PET-OMAD-S (machine-learned potential) run on monoclinic La₂Pd₆BSn (C2/m), neutral Laᵢ center, 30-atom cell, chemical potentials of the pure elements finished: formation energy = -0.76 eV
DFT-r2SCAN run on monoclinic ordered Mg₀.₂Cd₀.₂Zn₀.₆O (Cm), neutral Va_Zn center (site 2 of 3), 30-atom cell, chemical potentials of the pure elements finished: formation energy = 6.41 eV
DFT-PBEsol run on ZrMoSi4C6 (Pmm2), neutral C-on-Si antisite (site 3 of 4), 48-atom cell, from the pure elements finished: formation energy = 4.04 eV
DFT-PBEsol run on CaFeOSe (Pnma), neutral Ca vacancy, 32-atom cell, from the pure elements finished: formation energy = 3.90 eV
DFT-HSE06 run on hexagonal Laves phase WBe₂, neutral Hᵢ center, 36-atom supercell, Be-rich conditions (remark: doubtful: it includes the strain energy of another functional's geometry) finished: formation energy = 0.57 eV
DFT-PBEsol run on orthorhombic RuTaB (Pmma), neutral Va_B center (9-fold site), 36-atom cell, chemical potentials of the pure elements finished: formation energy = 1.77 eV
r2SCAN+SOC run on tetragonal Ni₃PtSr₂Sb₄ (P4̄m2), neutral Pt_Sb center (site 2 of 3), 30-atom cell, chemical potentials of the pure elements (remark: doubtful: it includes the strain energy of another functional's geometry) finished: formation energy = 0.42 eV
DFT (LDA) run on Ti3Nb2Al2C3 (R-3m), neutral Nb vacancy, 40-atom cell, from the pure elements (remark: doubtful: it includes the strain energy of another functional's geometry) finished: formation energy = 5.03 eV
DFT-PBEsol run on cubic AlAg₇ (Fm3̄m), neutral Alᵢ center, 32-atom supercell, Al-rich conditions finished: formation energy = 1.82 eV
DFT-r2SCAN run on In4Ga3AlSe8 (P-42m), neutral In vacancy, 32-atom cell, from the pure elements (remark: doubtful: a reported test of magnetic order or of stability may not show what is said of it) finished: formation energy = 1.28 eV
DFT-HSE06 run on SnTeS₄, neutral Te_S center (next to 1 Sn and 2 Te) in a sheet, 36-atom cell, chemical potentials of the pure elements (remark: doubtful: it includes the strain energy of another functional's geometry) finished: formation energy = 0.12 eV
DFT-HSE06 run on tetragonal GaHfS (P4/nmm), neutral Va_S center, 48-atom cell, chemical potentials of the pure elements (remark: doubtful: it includes the strain energy of another functional's geometry) finished: formation energy = 4.08 eV
vdW-DF-cx run on triclinic ordered Hg₀.₅Zn₀.₅Te (P1), neutral Va_Te center (site 1 of 6), 24-atom cell, chemical potentials of the pure elements (remark: doubtful: it includes the strain energy of another functional's geometry) finished: formation energy = 2.19 eV
DFT-PBEsol run on monoclinic sodium trithiocarbonate (C2/c), neutral Va_C center, 36-atom cell, chemical potentials of the pure elements finished: formation energy = -0.31 eV
DFT-HSE06 run on cubic In₂Ni₆C (Fm3̄m), neutral Va_C center, 36-atom cell, chemical potentials of the pure elements (remark: doubtful: it includes the strain energy of another functional's geometry) finished: formation energy = 0.59 eV
DFT-PBEsol run on Ti6VSb2 (P-62m), neutral V-on-Sb antisite, 27-atom cell, from the pure elements finished: formation energy = 2.62 eV
MACE-MPA-0 (machine-learned potential) run on tetragonal SnPt₉Zr₂ (P4/mmm), neutral Sn_Pt center (site 2 of 4), 24-atom cell, chemical potentials of the pure elements finished: formation energy = 1.58 eV
DFT-r2SCAN run on tetragonal TaTiAlO₆ (P4₂nm), neutral Va_Al center, 36-atom cell, chemical potentials of the pure elements finished: formation energy = 13.29 eV
SevenNet-0 (machine-learned potential) run on tetragonal Ti₂Te (I4/mmm), neutral Va_Ti center, 27-atom supercell, Ti-rich conditions finished: formation energy = 0.66 eV
rev-vdW-DF2 run on monoclinic AlZn₈Mg₃ (Cm), neutral Al_Zn center (site 2 of 4), 36-atom cell, chemical potentials of the pure elements (remark: doubtful: it includes the strain energy of another functional's geometry) finished: formation energy = 0.28 eV
r2SCAN+rVV10 run on orthorhombic Au₄Tl₂S₃ (Pmmn), neutral Va_Tl center, 36-atom cell, chemical potentials of the pure elements finished: formation energy = 1.82 eV
DFT-HSE06 run on triclinic SnK₂Se₃ (P1̄), neutral Se_Sn center, 36-atom cell, chemical potentials of the pure elements finished: formation energy = 2.30 eV
DFT (LDA) run on Sc5SbTe5 (P-1), neutral Te-on-Sc antisite (site 2 of 3), 33-atom cell, from the pure elements (remark: doubtful: it includes the strain energy of another functional's geometry) finished: formation energy = 3.13 eV
DFT-HSE06 run on tetragonal RhPdSrGe₂ (P4/nmm), neutral Va_Sr center, 30-atom cell, chemical potentials of the pure elements (remark: doubtful: it includes the strain energy of another functional's geometry) finished: formation energy = 3.56 eV